Simulation summary

Crystal, Space group, Method, Result
InTiS2, No. 166, r²SCAN, volume-normalised absorption cross-section of a small spherical particle in water over 400–700 nm 33 μm²/μm³; volume-normalised absorption cross-section of a small spherical particle in water over 700–1350 nm 4.9 μm²/μm³
Rh2CuAl3, No. 65, r²SCAN, interband ε2 at 0.5 eV 51; interband ε2 at 0.75 eV 48; interband ε2 at 1 eV 32; interband ε2 at 1.25 eV 18; interband ε2 at 1.5 eV 13; interband ε2 at 2 eV 9.9
Ca5As4P4, No. 12, r²SCAN shifted to the HSE06 gap, calculated onset energy in excess of the band gap Eg 0.44 eV; photon energy hν at the 10 per micron onset of direct absorption 2.44 eV; optical absorption coefficient for vertical transitions at a wavelength of 589 nm 0.97 per μm; ideal solar conversion efficiency of a 0.5 micron thick PV cell without phonon-assisted absorption 18.5 %
Ca8ZnAl2, No. 12, r²SCAN, bulk modulus 26 GPa